Computed values

crystal; case; theory; remark; energy relative to the polar orthorhombic Pca2_1 film [meV per formula unit]
scandium-doped Hf₀.₅Zr₀.₅O₂, antipolar orthorhombic phase (Pbca), 12.5% of cation sites doped, 3.12% of oxygen sites vacant as compensation; epitaxial constraint: polar phase (001), biaxial strain +2%, orientation of lowest energy for this phase, 1 SQS, Hf₁₄Zr₁₄Sc₄O₆₂; DFT-LDA; not checked against measurements; -17.4
polar orthorhombic (Pca21) ZrO2 with Zn on 3.12% of the cation sites and compensating vacancies on 1.56% of the O sites; clamped to the polar phase's (111) plane at -2% biaxial strain, in its own lowest orientation, one quasi-random Zr31ZnO63 cell; r2SCAN+rVV10; not checked against measurements; 0.0
polar orthorhombic (Pca21) Hf0.5Zr0.5O2 with Gd on 6.25% of the cation sites and compensating vacancies on 1.56% of the O sites; clamped to the polar phase's (001) plane at +2% biaxial strain, in its own lowest orientation, one quasi-random Hf15Zr15Gd2O63 cell; DFT (PBEsol); not checked against measurements; -13.4
t-phase HfO₂ (space group P42/nmc) with 12.5 cation% Ti; epitaxial constraint: polar phase (111), biaxial strain -2%, orientation of lowest energy for this phase, 1 SQS, Hf₂₈Ti₄O₆₄; r2SCAN+rVV10; "this method missed its lab check; the tetragonal cell is distorted, and is tetragonal only on average"; 11.8
La-doped m-HfO₂ (P21/c), 12.5 cat% La, with 3.12% compensating O vacancies; epitaxial constraint: polar phase (001), biaxial strain +2%, orientation of lowest energy for this phase, 1 SQS, Hf₂₈La₄O₆₂; r2SCAN meta-GGA; "not checked against measurements; the polar phase is strongly distorted"; -43.5
Y-doped m-HfO₂ (P21/c), 12.5 cat% Y, with 3.12% compensating O vacancies; epitaxial constraint: polar phase (111), biaxial strain +2%, orientation of lowest energy for this phase, 1 SQS, Hf₂₈Y₄O₆₂; DFT (PBEsol); not checked against measurements; 5.2
tetragonal (P42/nmc) HfO₂:Al with Al at a cation-site fraction of 12.5% and compensating V_O at an O-site fraction of 3.12%; epitaxial constraint: polar phase (001), biaxial strain +2%, orientation of lowest energy for this phase, 1 SQS, Hf₂₈Al₄O₆₂; r2SCAN+rVV10; "this method missed its lab check; a more distorted form of the stress-free polar phase is lower; the tetragonal cell is distorted, and is tetragonal only on average"; -57.3
polar orthorhombic (Pca21) HfO₂ with Ca on 6.25% of the cation sites and compensating vacancies on 3.12% of the O sites; epitaxial constraint: polar phase (111), biaxial strain +2%, orientation of lowest energy for this phase, 1 SQS, Hf₃₀Ca₂O₆₂; DFT-LDA; not checked against measurements; 0.0
Ga-doped m-Hf₀.₅Zr₀.₅O₂ (P21/c), 12.5 cat% Ga, with 3.12% compensating O vacancies; epitaxial constraint: polar phase (111), biaxial strain +2%, orientation of lowest energy for this phase, 1 SQS, Hf₁₄Zr₁₄Ga₄O₆₂; r2SCAN+rVV10; "not checked against measurements; the polar phase is strongly distorted"; 1.8
antipolar orthorhombic (Pbca) HfO2 with Er on 6.25% of the cation sites and compensating vacancies on 1.56% of the O sites; clamped to the polar phase's (001) plane at +2% biaxial strain, in its own lowest orientation, one quasi-random Hf30Er2O63 cell; r2SCAN+rVV10; not checked against measurements; -24.7
antipolar orthorhombic (Pbca) HfO2 with Ce on 12.5% of the cation sites; clamped to the polar phase's (111) plane at 0% biaxial strain, in its own lowest orientation, one quasi-random Hf28Ce4O64 cell; r2SCAN meta-GGA; not checked against measurements; -4.4
ZrO₂ (monoclinic, P21/c); epitaxial constraint: polar phase (011), biaxial strain +1%, orientation chosen by lowest energy for this phase; r2SCAN+rVV10; not checked against measurements; 73.1
gadolinium-doped Hf₀.₅Zr₀.₅O₂, antipolar orthorhombic phase (Pbca), 12.5% of cation sites doped, 3.12% of oxygen sites vacant as compensation; epitaxial constraint: polar phase (001), biaxial strain 0%, orientation of lowest energy for this phase, 1 SQS, Hf₁₄Zr₁₄Gd₄O₆₂; HSE06 on r2SCAN+rVV10 geometries; not checked against measurements; 1.8
Ba-doped m-Hf₀.₅Zr₀.₅O₂ (P21/c), 6.25 cat% Ba, with 3.12% compensating O vacancies; epitaxial constraint: polar phase (111), biaxial strain +2%, orientation of lowest energy for this phase, 1 SQS, Hf₁₅Zr₁₅Ba₂O₆₂; HSE06 on r2SCAN+rVV10 geometries; "not checked against measurements; the polar phase is strongly distorted"; -0.9
antipolar orthorhombic (Pbca) HfO2 with Gd on 12.5% of the cation sites and compensating vacancies on 3.12% of the O sites; clamped to the polar phase's (111) plane at +2% biaxial strain, in its own lowest orientation, one quasi-random Hf28Gd4O62 cell; HSE06 on r2SCAN+rVV10 geometries; not checked against measurements; -8.9
antipolar o-ZrO₂ (Pbca) with 6.25% of cation sites occupied by La and 6.25% by Ta; epitaxial constraint: polar phase (001), biaxial strain +2%, orientation of lowest energy for this phase, 1 SQS, Zr₂₈La₂Ta₂O₆₄; DFT (PBEsol); not checked against measurements; -12.9
antipolar orthorhombic (Pbca) Hf0.5Zr0.5O2 with Be on 3.12% of the cation sites and compensating vacancies on 1.56% of the O sites; clamped to the polar phase's (111) plane at 0% biaxial strain, in its own lowest orientation, one quasi-random Zr16Hf15BeO63 cell; r2SCAN+rVV10; not checked against measurements; -4.9
tetragonal (P42/nmc) ZrO2 with La on 6.25% of the cation sites and compensating vacancies on 1.56% of the O sites; clamped to the polar phase's (111) plane at +2% biaxial strain, in its own lowest orientation, one quasi-random Zr30La2O63 cell; r2SCAN+rVV10; "this method missed its lab check; the tetragonal cell is distorted, and is tetragonal only on average"; -5.4
antipolar orthorhombic Pbca ZrO₂ with 3.12% uncompensated O vacancies on the O sites; epitaxially matched to polar-phase (111) at -2% in-plane biaxial strain, oriented to minimize its own energy, Zr₃₂O₆₂ cell; r2SCAN meta-GGA; not checked against measurements; -20.9
strontium-doped HfO₂, antipolar orthorhombic phase (Pbca), 3.12% of cation sites doped, 1.56% of oxygen sites vacant as compensation; epitaxial constraint: polar phase (001), biaxial strain +2%, orientation of lowest energy for this phase, 1 SQS, Hf₃₁SrO₆₃; r2SCAN meta-GGA; not checked against measurements; -27.6
non-polar orthorhombic (Pbcn) HfO2 with La on 6.25% of the cation sites and compensating vacancies on 1.56% of the O sites; clamped to the polar phase's (001) plane at -3% biaxial strain, in its own lowest orientation, one quasi-random Hf30La2O63 cell; HSE06 on r2SCAN+rVV10 geometries; not checked against measurements; -50.8
yttrium-doped Hf₀.₅Zr₀.₅O₂, antipolar orthorhombic phase (Pbca), 12.5% of cation sites doped, 3.12% of oxygen sites vacant as compensation; epitaxial constraint: polar phase (001), biaxial strain -2%, orientation of lowest energy for this phase, 1 SQS, Hf₁₄Zr₁₄Y₄O₆₂; r2SCAN+rVV10; not checked against measurements; -33.9
polar orthorhombic Hf₀.₅Zr₀.₅O₂ (S.G. 29, Pca21), 1.56% O site vacancies, uncompensated; epitaxial constraint: polar phase (001), biaxial strain +2%, orientation of lowest energy for this phase, 1 SQS, Hf₁₆Zr₁₆O₆₃; r2SCAN meta-GGA; not checked against measurements; -10.2
Sc-doped m-HfO₂ (P21/c), 6.25 cat% Sc, with 1.56% compensating O vacancies; epitaxial constraint: polar phase (001), biaxial strain -2%, orientation of lowest energy for this phase, 1 SQS, Hf₃₀Sc₂O₆₃; DFT-LDA; not checked against measurements; -37.3